DFT results

CuAu-type InGaAs2, Ag_Ga center, net charge 0 e, In/Ga ordering on alternate (001) planes, unlike the near-random real alloy; r2SCAN (remark: such values missed their lab check; the ground state's spin is unsure; one k-point can split like atoms by about 0.3 eV); initial-state As 3d core-level shift (CLS, binding-energy scale) from the perfect lattice for one atom in the shell 2.6 Å from the defect center, ranked 3rd of the shell's 3 site classes by decreasing value -0.25 eV; initial-state As 3d core-level binding-energy shift relative to the perfect crystal, averaged over 2 atoms 2.6 Å from the defect center (2nd highest value among 3 site types at that distance) -0.12 eV; initial-state ΔE_B(As 3d), defective minus perfect crystal, for a single atom 2.6 Å from the defect centre (highest signed value of 3 site types there) 0.03 eV